First-principles data

- Ba$_4$Zn$_2$SbAsBi$_2$ [Cm]: r2SCAN (remark: doubtful: the gap is so narrow that the bands may be inverted) hole mass (harmonic mean over directions) 0.168 m_e
- Li$_2$TeI$_3$Br$_3$ [Cm]: optB88-vdW hole mass (harmonic mean over directions) 0.981 m_e, shear modulus (Hill average) 7.24 GPa, Young's modulus (Hill average) 18.55 GPa, highest zone-centre vibration of the computed cell 275.5 cm⁻¹, energy of mixing from Li2TeI6 and Li2TeBr6 in the P-31m structure 3.373 meV/atom, Poisson's ratio (Hill average) 0.281
- GaAsSSe3 [P1]: r2SCAN (remark: doubtful) hole mass (harmonic mean over directions) 0.821 m_e
- CaOBr [C2/m]: PBEsol (remark: doubtful: two programs disagree under PBEsol) hole mass (harmonic mean over directions) 2.026 m_e
- Zn$_2$ZrO$_4$ [Imma]: LDA hole mass (harmonic mean over directions) 1.369 m_e
- NaPdO$_6$Br [P312]: r2SCAN (remark: doubtful: two programs disagree under PBEsol) hole mass (harmonic mean over directions) 8.642 m_e
- K$_4$BeBi$_2$ [R$\bar{3}$m]: r2SCAN (remark: doubtful) hole mass (harmonic mean over directions) 1.596 m_e
- LaAlCl$_6$ [Fm$\bar{3}$m]: PBEsol+SOC (remark: doubtful) hole mass (harmonic mean over directions) 1.803 m_e
- La$_2$ZnHfO$_6$ [R$\bar{3}$]: r2SCAN (remark: doubtful) hole mass (harmonic mean over directions) 0.981 m_e
- SrCd$_2$Br$_5$Cl [Cm]: MS1 (remark: doubtful) hole mass (harmonic mean over directions) 2.627 m_e
- Sc$_4$Se$_4$TeS [C2/m]: WC hole mass (harmonic mean over directions) 0.286 m_e
- LaInS3 [Pnma]: PBEsol hole mass (harmonic mean over directions) 0.534 m_e, shear modulus (Hill average) 25.74 GPa, Young's modulus (Hill average) 68.82 GPa, highest zone-centre vibration of the computed cell 317.3 cm⁻¹, Poisson's ratio (Hill average) 0.337, longitudinal speed of sound in a polycrystal 4.530 km/s
- MgZn$_2$F$_6$ [P$\bar{3}$1m]: r2SCAN hole mass (harmonic mean over directions) 2.236 m_e
- ZnSnPAs [R3m]: r²SCAN+D3(BJ)-ATM (remark: doubtful: the gap is so narrow that the bands may be inverted) hole mass (harmonic mean over directions) 0.128 m_e
- B$_2$NP [P$\bar{4}$m2]: mBEEF hole mass (harmonic mean over directions) 0.318 m_e
- RbSnS$_2$F [P2$_1$/m]: PBEsol (remark: doubtful) hole mass (harmonic mean over directions) 2.550 m_e